Computed values

Calculations on the band of the antisymmetric deformation of CH3 bonded to Ge (2 modes per cell) at the reacting site after the step SiH3CH3(g) → SiH3* + CH3* (at neighbouring atoms of two dimers in one row (bare Ge and bare Ge)) on otherwise H-passivated Si(001)-(2×1) surface (2.4 nm² cell) with r²SCAN+rVV10 (remark: not checked against measurements; the product may have lower forms) yield an IR intensity per cell with the field normal to the surface of 1.7 km/mol.
Calculations on the band of the O-H stretch of hydrogen-bonded OH bonded to Si (the higher in wavenumber of 2 such; 2 modes per cell) at the reacting site before the step O-H* + HfCl4 → O-HfCl3* + HCl on α-quartz SiO2(0001) covered with geminal silanols at a density of 9.7 nm⁻² (1.4 nm² cell) with GGA-PBEsol (remark: not checked against measurements; rough, from few k-points) yield an infrared band strength per cell, summed over the two in-plane axes of 1900 km/mol.
Calculations on the band of the skeletal bend at CH bonded to two C and two Ru (mixed with the skeletal bend at CH bonded to two C and Ru; Ru-C stretch of CH bonded to two C and Ru; one mode per cell) at the reacting site before the step C5H5* → C5H4* + H* (earlier: Cp is adsorbed alone) on bare ruthenium (0001) substrate (1.0 nm² cell) with rev-vdW-DF2 (remark: not checked against measurements) yield an IR intensity per cell with the field normal to the surface of 0.0 km/mol.
Calculations on the band of the O-H stretch of OH bonded to Ga (2 modes per cell) at the reacting site after the step O-H* + MoO2Cl2 → O-MoO2Cl* + HCl on OH/H-terminated GaAs(110) (one OH on each surface Ga, one H on each surface As) (1.4 nm² cell) with GGA-PBEsol (remark: not checked against measurements; the product may have lower forms; rough, from few k-points) yield an infrared band strength per cell, summed over the two in-plane axes of 16 km/mol.
Calculations on the band of the antisymmetric Hf-N stretch of NH2 bonded to Hf (2 modes per cell) at the reacting site before the step N-H* + N-Hf(NH2)3* → (N)2Hf(NH2)2* + NH3 (earlier: HfCl4 binds at N-H and loses Cl as HCl, then NH3 replaces the grafted group's Cl with NH2, releasing HCl (three times)) on β-Si3N4(0001) (NH2: 6.0 nm⁻², NH: 6.0 nm⁻²) (1.5 nm² cell) with GGA-PBEsol (remark: not checked against measurements; less sure, as it couples to atoms that were held) yield an IR intensity per cell with the field normal to the surface of 8.4 km/mol.
With rev-vdW-DF2, we obtain for the band of the antisymmetric As-H stretch of AsH2 bonded to Si (one mode per cell) at the reacting site after the step AsH3(g) → AsH2* + H* (at the two atoms of one dimer (bare Si and bare Si)) on clean (001) surface of Si0.75Ge0.25, 2×1-reconstructed (2.4 nm² cell) (remark: not checked against measurements; the product may have lower forms) an IR intensity per cell with the field normal to the surface of 3.8 km/mol.
With GGA-PBEsol, we obtain for the band of the bend of CH bonded to two C and Ru (the 2nd highest in wavenumber of 7 such; one mode per cell) at the reacting site after the step Ru(chd)(CO)3 → Ru(chd)(CO)2* + CO (chd = 1,3-cyclohexadiene) on hydroxylated (0001) surface of α-Al2O3 at a bridging OH coverage of 15.3 nm⁻² (1.4 nm² cell) (remark: not checked against measurements; the product may have lower forms) an IR intensity per cell with the field normal to the surface of 1.1 km/mol.
Calculations on the band of the symmetric Ru-C stretch of CH bonded to two C and Ru (one mode per cell) at the reacting site after the step O-H* + RuCp2 → O-Ru(C5H5)* + CpH on (-111) facet of monoclinic HfO2 hydroxylated to 2.3 terminal and 2.3 bridging OH sites per nm² (1.3 nm² cell) with GGA-PBEsol (remark: not checked against measurements; the product may have lower forms; rough, from few k-points) yield an infrared band strength per cell, summed over the two in-plane axes of 220 km/mol.